Calculated properties

Q: What does r²SCAN give for a neutral vacancy on the O sublattice (next to 1 U) in a sheet of UB2O6 (supercell of 27 atoms) (remark: doubtful)?
A: The electron affinity χ is 5.6 eV.

Q: What does LDA give for the (010) surface plane of Pb3S2Te (C2/c) (13.0 Å thick film)?
A: The electron affinity χ is 4.1 eV.

Q: What does r2SCAN+D4 give for the (11-20) surface plane of ordered LiMg0.5Zn0.5N (R3m) (5.2 Å thick film)?
A: The electron affinity χ is 2.7 eV.

Q: What does HSE give for the (010) surface of La2MnNiO6 (P21/c) (10.8 Å film)?
A: The electron affinity χ is 4.0 eV.

Q: What does HSE give for the (010) surface plane of Ba2CaAg2S4 (C2/m) (8.1 Å thick film)?
A: The electron affinity χ is 2.5 eV.

Task: estimate the optB88-vdW result for Te substituting for Se in a sheet of Ni2SeS3 (1 in 6) (remark: doubtful).
Answer: electron affinity χ 4.9 eV

Q: What does GGA-PBEsol give for the (100) surface plane of Fr2Na3Br5 (C2/m) (13.2 Å thick film)?
A: The electron affinity χ is 1.9 eV.

Q: What does N12 give for the (10-10) surface plane of MgAgCl3 (P-31m) (17.0 Å thick film)?
A: The electron affinity χ is 3.9 eV.

Q: What does GGA-PBEsol give for the (11-20) surface plane of ZnReF6 (R-3) (7.8 Å thick film)?
A: The electron affinity χ is 5.3 eV.

Q: What does EV93 give for the (11-20) surface plane of ordered In0.5Ga0.5P0.25Sb0.75 (P3m1) (4.3 Å thick film)?
A: The electron affinity χ is 3.2 eV.

Task: estimate the HSE result for the (100) surface plane of Pb3O4 (Pbam) (13.6 Å thick film).
Answer: electron affinity χ 4.3 eV

Task: estimate the GGA-PBEsol result for the (110) surface plane of Li2CaBr4 (C2/m) (4.0 Å thick film).
Answer: electron affinity χ 2.6 eV